Calculated properties

Cd4Mg2TeSSe4 [C2/m]
functional: LDA
atomic volume: 21.8 Å^3/atom

Ni2Nb [Immm]
functional: PBEsol
DOS within ~0.2 eV of EF: 0.728 states/eV per atom
mean Fermi velocity ⟨vF⟩: 3.863 10⁵ m/s
Voigt–Reuss–Hill shear modulus: 67.51 GPa
Hill Young's modulus EH: 183.6 GPa
VRH Poisson's ratio: 0.360
vL (polycrystal): 5.787 km s⁻¹

Au4V [I4/mmm], (001)-plane biaxial strain: -3%
functional: r2SCAN
computed electronic band gap: 0.00 eV

AgLaSr2F8 [I4/mmm]
functional: PBEsol
remark: without LO-TO splitting
ω_max(Γ): 401 cm-1

InCo2Zn [P4/mmm]
functional: rMS-RPBEl
DOS within ~0.2 eV of EF: 0.517 states/eV per atom
mean Fermi velocity ⟨vF⟩: 4.145 10⁵ m/s

BiSnIn2Pd [P3m1], at the lattice parameters of CuIn2SnBi
functional: HSE06
remark: doubtful: a control may not isolate what it is meant to, or may not be quite as described
lowest Γ-point phonon frequency excluding acoustic modes (imaginary reported as negative): 55.37 cm-1

Ag2Te2Se [C2/m], [100]–[010] shear strain: +3.6%
functional: optB88-vdW
remark: without LO-TO splitting
ω_max(Γ): 165 cm-1

InPdO2 [R-3m]
functional: PBEsol
DOS within ~0.2 eV of EF: 0.191 states/eV per atom
mean Fermi velocity ⟨vF⟩: 5.176 10⁵ m/s
Voigt–Reuss–Hill shear modulus: 43.81 GPa
Hill Young's modulus EH: 119.3 GPa
elastic stiffness coefficient c11: 177.7 GPa
elastic stiffness coefficient c12: 89.91 GPa

ZnSrCs2Br6 [Fm-3m]
functional: MS0
computed electronic band gap: 3.60 eV

double half-Heusler InNi2Ti2Sb
functional: r2SCAN
enthalpy of formation: -0.55 eV/atom

Zn4Cd2TeSSe4 [P1]
functional: Stillinger-Weber (force field)
vt (polycrystal): 2.444 km s⁻¹
Debye characteristic temperature from elastic data: 278.4 K

Cu4Pt [I4/m]
functional: PBEsol
remark: without LO-TO splitting
ω_max(Γ): 228 cm-1

HgHf2I2Br2 [C2/m]
functional: PBEsol
K0: 16 GPa

Ba2Cu2CoO2Se2 [I4/mmm]
functional: LDA
magnetic moment per atom: 0.25 Bohr magnetons per atom

CdSiP2 chalcopyrite, ε_[100] = +0.5%, uniaxial
functional: PET-OMAD-S (machine-learned potential)
lowest Γ-point phonon frequency excluding acoustic modes (imaginary reported as negative): 62.65 cm-1

GaAg2LaS4 [I-4]
functional: r2SCAN+D3(BJ)-ATM
average electron effective mass: 0.36 m_e